We ran r²SCAN on C15 TaCo$_2$ [Fd$\bar{3}$m, no. 227] and found that its density of states at the Fermi level with spin-orbit coupling is 0.75 per eV per atom and its spin-orbit-corrected cohesive energy E$_{coh}$ is 5.70 eV atom⁻¹.
We ran r²SCAN+rVV10 on tetragonal Ag$_2$Te [P42$_1$2, no. 90] and found that its density of states at the Fermi level with spin-orbit coupling is 0.017 per eV per atom.
We ran r²SCAN on BaAu5Ga3 [Cmcm] and found that its density of states at the Fermi level with spin-orbit coupling is 0.34 per eV per atom.
We ran r²SCAN on tetragonal ScHf$_2$Si$_2$ [P4/mbm, no. 127] and found that its density of states at the Fermi level with spin-orbit coupling is 0.70 per eV per atom and its spin-orbit-corrected cohesive energy E$_{coh}$ is 5.85 eV atom⁻¹.
We ran r²SCAN on hexagonal Ti$_3$BBi [P6$_3$/mmc, no. 194] and found that its density of states at the Fermi level with spin-orbit coupling is 0.40 per eV per atom.
We ran r²SCAN on cubic Nd$_3$Tl [Pm$\bar{3}$m, no. 221] (remark: 4f levels left out) and found that its density of states at the Fermi level with spin-orbit coupling is 0.94 per eV per atom.
We ran r²SCAN on monoclinic La$_3$Pt$_3$Ga$_8$ [C2/m, no. 12] and found that its density of states at the Fermi level with spin-orbit coupling is 0.39 per eV per atom.
When monoclinic CaLaIrGe$_2$ [C2/m, no. 12] is calculated with r²SCAN, the density of states at the Fermi level with spin-orbit coupling is 0.57 per eV per atom.
We ran r²SCAN on ErV6Sn6 [P6/mmm] and found that its density of states at the Fermi level with spin-orbit coupling is 0.30 per eV per atom.
When tetragonal MgTaNi$_{14}$ [P4/mmm, no. 123] is calculated with r²SCAN, the density of states at the Fermi level with spin-orbit coupling is 0.93 per eV per atom and the spin-orbit-corrected cohesive energy E$_{coh}$ is 4.65 eV atom⁻¹.
When Pt8ZnB2 [C2/m] is calculated with r²SCAN, the density of states at the Fermi level with spin-orbit coupling is 0.43 per eV per atom and the spin-orbit-corrected cohesive energy E$_{coh}$ is 5.17 eV atom⁻¹.
We ran r²SCAN+rVV10 on tetragonal Ba$_2$Bi [I4/mmm, no. 139] and found that its density of states at the Fermi level with spin-orbit coupling is 0.41 per eV per atom.
We ran r²SCAN on cubic Ti$_6$IrHg [Pm$\bar{3}$, no. 200] and found that its density of states at the Fermi level with spin-orbit coupling is 0.78 per eV per atom.
We ran r²SCAN on tetragonal HfZrNbPd [P4mm, no. 99] and found that its density of states at the Fermi level with spin-orbit coupling is 0.79 per eV per atom.
When rhombohedral Ta$_2$V$_3$Mn [R$\bar{3}$m, no. 166] is calculated with r²SCAN, the density of states at the Fermi level with spin-orbit coupling is 0.40 per eV per atom and the spin-orbit-corrected cohesive energy E$_{coh}$ is 5.55 eV atom⁻¹.
We ran r²SCAN on Ta6CoAs2 [P-62m] and found that its density of states at the Fermi level with spin-orbit coupling is 0.76 per eV per atom.